[transition-state theory on optB88-vdW//r2SCAN+rVV10 (no better than guessing on published processes)] dimerized Si(100) (2×1) with one Si-Cl bond on every dimer atom vs. a-SiO2 with [OH] = 4.1 nm⁻², initial uptake of PCl3 with no inhibitor, precursor at 10 Pa (remark: r2SCAN+rVV10 missed its lab check on sticking probabilities; first steps on ideal surfaces, not a film's selectivity; one patch of a glass that a learned potential made; the limits are for a further step that takes 1 s or no time; the slab has a lower form; this approach missed its lab check on selectivity): lower limit of the log10 uptake rate ratio (Cl-terminated Si/SiO2) at 400 °C = -16.4, lower limit of the log10 uptake rate ratio (Cl-terminated Si/SiO2) at 500 °C = -16.0, lower limit of the log10 uptake rate ratio (Cl-terminated Si/SiO2) at 600 °C = -15.8, upper bound on log₁₀[r_uptake(Cl-terminated Si)/r_uptake(SiO2)] at T = 400 °C = -8.9, upper bound on log₁₀[r_uptake(Cl-terminated Si)/r_uptake(SiO2)] at T = 500 °C = -7.7, upper bound on log₁₀[r_uptake(Cl-terminated Si)/r_uptake(SiO2)] at T = 600 °C = -6.8